Compound  Space group  System  Theory  Remark  Result  experiment
monoclinic ordered CdTe0.375Se0.625  Cm, no. 8  -  GW (G0W0 from r2SCAN)  doubtful  calculated Eg^dir 1.246 eV  -
Ca4Hf3O10  I4/mmm  -  B1WC  -  calculated Eg^dir 5.340 eV  -
monoclinic In5BP4Sb2  Pm, no. 6  -  HSE06  -  calculated Eg^dir 0.527 eV  -
HfS2  Pca21  -  RS-DDH  -  calculated Eg^dir 2.039 eV  -
ZrSn2S4Se2  Cm  +0.8% uniaxial strain along [010]  CAM-B3LYP  -  calculated Eg^dir 4.495 eV  -
trigonal LuInPbCl6  P312, no. 149  -  r2SCAN  -  calculated Eg^dir 4.022 eV  -
monoclinic CdGa4S7  C2/c, no. 15  -  B3PW91  -  calculated Eg^dir 2.406 eV  -
NaSbO3  Cmcm  -  LAK  -  calculated Eg^dir 1.903 eV  NaSbO3 (ilmenite, R-3): band gap = 3.6 eV
tetragonal MgPb4SSe4  I4/m, no. 87  (001) biaxial strain, ε = +0.5%  HSE06  doubtful: the k-points may have missed a band edge, or a crossing of bands  calculated Eg^dir 1.526 eV  -
triclinic ordered Ag2ZnSn0.5Si0.5O4  P1, no. 1  (100) biaxial strain, ε = -2.4%  evGW0@r2SCAN  -  calculated Eg^dir 1.598 eV  -
orthorhombic PbCO3  Pmmn, no. 59  -  revPBE0  -  calculated Eg^dir 6.017 eV  PbCO3 (Pnma): band gap = 4.4 eV
In4Al2Sb3As3  P-4m2  -2.4% biaxial strain in the (001) plane  M08-HX  -  calculated Eg^dir 2.803 eV; median optical transition energy 6.641 eV  -